formula & symmetry & system & method & remark & surface formation energy [J m-2] \\
\hline
tetragonal Ba$_2$SrFe$_2$TiO$_8$(100) & #123 & - & r²SCAN+U & - & 1.08 \\
monoclinic CsBe$_8$Hf$_8$Te$_8$(001) & #10 & - & r²SCAN+rVV10 & - & 0.17 \\
CaCd2ZnO4 & R-3m & (01-15) surface & r2SCAN & - & 0.84 \\
orthorhombic CsCuSc$_2$Se$_4$(010) & #63 & - & r²SCAN+rVV10 & - & 0.57 \\
Y5RhSn4 & Cmcm & (010) surface & r2SCAN & - & 0.82 \\
Th5AgIn2 & I4/mcm & (112) surface & r2SCAN & - & 1.04 \\
trigonal V$_2$W(12$\bar{3}$1) & #164 & - & r2SCAN & - & 3.10 \\
triclinic TlCuZn$_{12}$S$_{14}$($\bar{1}$11) & #1 & - & r2SCAN & may be polar & 0.62 \\
trigonal LiCu$_2$NbS$_4$(10$\bar{1}$1) & #144 & - & r2SCAN & - & 0.38 \\
Al3PrC3 (0001) & P-6m2 & - & r2SCAN & - & 1.71 \\
Nb3In & Pm-3n & (310) surface & r2SCAN & - & 2.03 \\
cubic PbO(110) & #204 & - & r2SCAN & perhaps lowered by a distortion & 0.25 \\
In2S3 & I41/amd & (001) surface & r²SCAN+rVV10 & - & 0.37 \\
Ac3IrC4 & C2/m & (100) surface & r²SCAN+rVV10 & - & 1.20 \\
orthorhombic CsSrI$_3$(130) & #63 & - & r2SCAN & - & 0.15 \\
orthorhombic Ta$_3$Co$_3$GaSiAs(001) & #21 & spin-unpolarized & r2SCAN & may be polar & 2.93 \\
CuCd2InSe4 & Cm & (20-1) surface & r²SCAN+rVV10 & - & 0.50 \\
HfTiW4 & F-43m & (210) surface & r2SCAN & - & 3.31 \\
trigonal AgBi$_4$S$_7$(0001) & #164 & - & r²SCAN+rVV10 & - & 0.14 \\
Ta4Pt4C3 & P-3m1 & (0001) surface & r2SCAN & - & 1.14 \\
Bi26ThSe19S3 & R3 & (0001) surface & r²SCAN+rVV10 & - & 0.19 \\
tetragonal Li$_4$Ag$_{11}$Al(100) & #139 & - & r2SCAN & - & 0.93 \\
Zr23O4N28 & C2/m & (001) surface & r2SCAN & - & 1.29 \\
monoclinic Hf$_2$GaAl(31$\bar{2}$) & #12 & - & r2SCAN & - & 1.76 \\
tetragonal PdAu$_6$Cd(116) & #139 & - & r2SCAN & - & 0.97 \\
cubic Lu$_2$Sc$_6$N$_7$(100) & #225 & - & r2SCAN & - & 1.30 \\
triclinic PdPtRu$_2$Te$_8$(010) & #2 & - & r²SCAN+rVV10 & - & 0.66 \\
rhombohedral TlLuF$_6$(11$\bar{2}$6) & #148 & - & r2SCAN & - & 0.62 \\
Ta3Co2OsN & Fd-3m & (100) surface & r2SCAN & - & 3.18 \\
cubic Mn$_3$Fe$_8$Si$_5$(111) & #221 & - & r2SCAN & - & 2.24 \\
tetragonal Zn$_2$GaPN$_4$(110) & #82 & - & r2SCAN & - & 2.78 \\
tetragonal Cu$_2$SeS(114) & #122 & - & PBEsol & - & 0.51 \\